{"formula": "PdAuAgIn2", "sg": "P3m1", "xc": "r2SCAN", "density [g/cm^3]": 10.53, "average nearest-neighbour interatomic distance [Å]": 2.774, "lattice constant a [Å]": 4.555, "lattice parameter c [Å]": 5.628, "mean distance between the palladium site and the 11 closest atoms [Å]": 2.909}
{"formula": "Ba2CaB2Se4S2", "sg": "P-1, No. 2", "xc": "HSE06", "density [g/cm^3]": 4.072, "average nearest-neighbour interatomic distance [Å]": 2.224, "lattice constant a [Å]": 6.740, "lattice parameter b [Å]": 6.812, "lattice parameter c [Å]": 8.208, "mean nearest-neighbour distance of S [Å]": 1.801}
{"formula": "Rb5TlC2O6F2", "sg": "Pm, No. 6", "xc": "HSE06", "density [g/cm^3]": 4.200, "average nearest-neighbour interatomic distance [Å]": 1.990, "lattice constant a [Å]": 7.568, "lattice parameter b [Å]": 6.163, "lattice parameter c [Å]": 7.605, "interaxial angle β in the conventional cell [deg]": 118.3}
{"formula": "LaCuGa2Al", "sg": "I-4m2, No. 119", "xc": "r2SCAN", "density [g/cm^3]": 6.394, "average nearest-neighbour interatomic distance [Å]": 2.681, "lattice constant a [Å]": 4.221, "lattice parameter c [Å]": 10.75, "mean distance between the copper site and the 4 closest atoms [Å]": 2.543}
{"formula": "Ga3AlPBi3", "sg": "Amm2, No. 38", "xc": "r2SCAN", "density [g/cm^3]": 6.413, "average nearest-neighbour interatomic distance [Å]": 2.571, "lattice constant a [Å]": 4.334, "lattice parameter b [Å]": 8.678, "lattice parameter c [Å]": 12.31, "mean distance between the bismuth site and the 4 closest atoms [Å]": 2.720}
{"formula": "Mg3Cu3Ge", "sg": "R-3m, No. 166", "xc": "r2SCAN", "density [g/cm^3]": 4.851, "average nearest-neighbour interatomic distance [Å]": 2.631, "lattice constant a [Å]": 8.556, "lattice parameter c [Å]": 5.446, "mean distance between the copper site and the 12 closest atoms [Å]": 2.791}
{"formula": "Al2CrN3", "sg": "C2/m, No. 12", "xc": "PBEsol", "density [g/cm^3]": 4.869, "average nearest-neighbour interatomic distance [Å]": 2.026, "lattice constant a [Å]": 12.62, "lattice parameter b [Å]": 2.888, "lattice parameter c [Å]": 2.841, "interaxial angle β in the conventional cell [deg]": 103.0}
{"formula": "Hf2MnAu", "sg": "P4/mmm", "xc": "r2SCAN", "density [g/cm^3]": 14.46, "average nearest-neighbour interatomic distance [Å]": 2.785, "lattice constant a [Å]": 3.219, "mean distance between the manganese site and the 8 closest atoms [Å]": 2.734}
{"formula": "ordered ZnSnS1.5Se0.5", "sg": "Cm, No. 8", "xc": "PBEsol", "density [g/cm^3]": 4.574, "average nearest-neighbour interatomic distance [Å]": 2.396, "lattice constant a [Å]": 16.10, "lattice parameter b [Å]": 3.838, "lattice parameter c [Å]": 6.593, "interaxial angle β in the conventional cell [deg]": 104.5}
{"formula": "pyrite-type GeN2", "case": "under biaxial strain of +1.5% in the (001) plane", "xc": "r2SCAN", "density [g/cm^3]": 6.383, "average nearest-neighbour interatomic distance [Å]": 1.638, "shortest Ge–X distance (X in the first shell) [Å]": 1.997, "first-shell Ge bond distance (max.) [Å]": 2.040, "strain perpendicular to the (001) plane [%]": -0.707}
{"formula": "RhSn2", "sg": "Fm-3m, No. 225", "xc": "r2SCAN", "density [g/cm^3]": 8.844, "average nearest-neighbour interatomic distance [Å]": 2.748, "lattice constant a [Å]": 6.346, "mean distance between the rhodium site and the 8 closest atoms [Å]": 2.748, "experiment": "RhSn2 (CoGe2 type): density = 9.39 g/cm³ (low-temperature form)"}
{"formula": "ScPO4", "sg": "P2_1/c, No. 14", "xc": "r2SCAN", "density [g/cm^3]": 4.195, "average nearest-neighbour interatomic distance [Å]": 1.736, "lattice constant a [Å]": 5.174, "lattice parameter b [Å]": 4.453, "lattice parameter c [Å]": 5.056, "interaxial angle β in the conventional cell [deg]": 108.0, "experiment": "ScPO4 (tetragonal, I41/amd): density = 3.7 g/cm³"}
{"formula": "Cu2NiSiSe4", "sg": "Fmm2", "xc": "PBEsol", "density [g/cm^3]": 5.587, "average nearest-neighbour interatomic distance [Å]": 2.322, "lattice constant a [Å]": 7.637, "lattice parameter b [Å]": 7.648, "lattice parameter c [Å]": 10.78, "mean distance between the nickel site and the 4 closest atoms [Å]": 2.306}
{"formula": "SrAgSi3", "sg": "I4mm, No. 107", "xc": "PBEsol", "density [g/cm^3]": 4.835, "average nearest-neighbour interatomic distance [Å]": 2.661, "lattice constant a [Å]": 4.358, "lattice parameter c [Å]": 10.12, "mean distance between the silver site and the 5 closest atoms [Å]": 2.538}
{"formula": "Na4H3F", "sg": "I4/mmm, No. 139", "xc": "r2SCAN", "density [g/cm^3]": 1.785, "average nearest-neighbour interatomic distance [Å]": 2.345, "lattice constant a [Å]": 4.726, "lattice parameter c [Å]": 9.493, "mean distance between the sodium site and the 6 closest atoms [Å]": 2.367}
{"formula": "RhIn2", "sg": "P4/mmm", "xc": "PBEsol", "density [g/cm^3]": 8.872, "average nearest-neighbour interatomic distance [Å]": 2.727, "lattice constant a [Å]": 4.561, "lattice parameter c [Å]": 2.991, "closest interatomic contact involving rhodium [Å]": 2.727}
{"formula": "Ba2Sr2Ti2Te3Se5", "sg": "P1", "xc": "HSE06", "density [g/cm^3]": 4.632, "average nearest-neighbour interatomic distance [Å]": 2.661, "lattice constant a [Å]": 7.333, "lattice parameter b [Å]": 7.462, "lattice parameter c [Å]": 9.183, "mean nearest-neighbour distance of Se [Å]": 2.353}
{"formula": "CdHg3Se2STe", "sg": "Cm", "xc": "r2SCAN", "density [g/cm^3]": 7.163, "average nearest-neighbour interatomic distance [Å]": 2.632, "lattice constant a [Å]": 8.795, "lattice parameter b [Å]": 8.767, "lattice parameter c [Å]": 6.204, "interaxial angle β in the conventional cell [deg]": 90.11}
{"formula": "NaAlTe2", "sg": "C2, No. 5", "xc": "r2SCAN", "density [g/cm^3]": 2.757, "average nearest-neighbour interatomic distance [Å]": 2.760, "lattice constant a [Å]": 6.494, "lattice parameter b [Å]": 15.34, "lattice parameter c [Å]": 7.383, "interaxial angle β in the conventional cell [deg]": 90.31}
{"formula": "La2Ru2Zn", "sg": "Immm", "xc": "r2SCAN", "density [g/cm^3]": 8.472, "average nearest-neighbour interatomic distance [Å]": 2.735, "lattice constant a [Å]": 4.228, "lattice parameter b [Å]": 5.987, "lattice parameter c [Å]": 8.444, "mean distance between the ruthenium site and the 10 closest atoms [Å]": 2.946}
{"formula": "Ta3MoN4", "sg": "P-6m2, No. 187", "xc": "r2SCAN", "density [g/cm^3]": 13.61, "average nearest-neighbour interatomic distance [Å]": 2.209, "lattice constant a [Å]": 5.845, "lattice parameter c [Å]": 2.867, "mean distance between the tantalum site and the 6 closest atoms [Å]": 2.210}
{"formula": "Au2AgGa", "sg": "R-3m, No. 166", "xc": "PBEsol", "density [g/cm^3]": 14.19, "average nearest-neighbour interatomic distance [Å]": 2.757, "lattice constant a [Å]": 2.953, "lattice parameter c [Å]": 26.58, "mean distance between the gallium site and the 12 closest atoms [Å]": 2.835}
{"formula": "ordered Mg0.5Hg0.5GeP2", "sg": "I-4, No. 82", "xc": "HSE06", "density [g/cm^3]": 4.629, "average nearest-neighbour interatomic distance [Å]": 2.386, "lattice constant a [Å]": 5.734, "lattice parameter c [Å]": 10.78, "average distance d_avg from Ge to the 4 nearest atoms [Å]": 2.334}
{"formula": "Mg2NbRh4In", "sg": "P4/mmm, No. 123", "xc": "r2SCAN", "density [g/cm^3]": 9.004, "average nearest-neighbour interatomic distance [Å]": 2.698, "lattice constant a [Å]": 4.369, "lattice parameter c [Å]": 6.453, "mean distance between the niobium site and the 8 closest atoms [Å]": 2.680}
{"formula": "Ca2C", "sg": "Fm-3m, No. 225", "xc": "r2SCAN", "density [g/cm^3]": 2.499, "average nearest-neighbour interatomic distance [Å]": 2.709, "lattice constant a [Å]": 6.257, "mean distance between the calcium site and the 4 closest atoms [Å]": 2.709}
{"formula": "Cs2AgIrCl6", "sg": "Fm-3m, No. 225", "xc": "HSE06", "density [g/cm^3]": 4.728, "average nearest-neighbour interatomic distance [Å]": 2.668, "lattice constant a [Å]": 10.30, "mean distance between the silver site and the 6 closest atoms [Å]": 2.780}
{"formula": "Rb3YCl6", "sg": "R-3", "xc": "r2SCAN", "density [g/cm^3]": 2.612, "average nearest-neighbour interatomic distance [Å]": 2.832, "lattice constant a [Å]": 8.120, "lattice parameter c [Å]": 18.64, "average first-shell bond length around the Cl site [Å]": 2.644}
{"formula": "CaRe2O8", "sg": "P-3m1", "xc": "r2SCAN+D3(BJ)", "density [g/cm^3]": 5.174, "average nearest-neighbour interatomic distance [Å]": 1.777, "lattice constant a [Å]": 6.327, "mean distance between the rhenium site and the 4 closest atoms [Å]": 1.726, "experiment": "CaRe2O8 (phase not stated): density = 4.94 g/cm³"}
{"formula": "PdNb2S4TeSe", "sg": "Cm, No. 8", "xc": "r2SCAN+D3(BJ)", "density [g/cm^3]": 5.509, "average nearest-neighbour interatomic distance [Å]": 2.446, "lattice constant a [Å]": 12.53, "lattice parameter b [Å]": 3.320, "lattice parameter c [Å]": 10.01, "interaxial angle β in the conventional cell [deg]": 114.8}
{"formula": "TiPtSSe3", "sg": "P3m1, No. 156", "xc": "r2SCAN+D3(BJ)", "density [g/cm^3]": 6.653, "average nearest-neighbour interatomic distance [Å]": 2.489, "lattice constant a [Å]": 3.604, "lattice parameter c [Å]": 11.36, "mean distance between the titanium site and the 6 closest atoms [Å]": 2.514}
{"formula": "CdHg6Te7", "sg": "R3m, No. 160", "xc": "r2SCAN", "density [g/cm^3]": 7.385, "average nearest-neighbour interatomic distance [Å]": 2.844, "lattice constant a [Å]": 4.650, "lattice parameter c [Å]": 79.58, "mean distance between the cadmium site and the 4 closest atoms [Å]": 2.841}
{"formula": "ordered Ag2Sn0.25Ge0.75", "sg": "P1, No. 1", "xc": "PBEsol", "density [g/cm^3]": 9.463, "average nearest-neighbour interatomic distance [Å]": 2.833, "lattice constant a [Å]": 5.055, "lattice parameter b [Å]": 6.589, "lattice parameter c [Å]": 7.125, "average distance d_avg from Sn to the 12 nearest atoms [Å]": 2.956}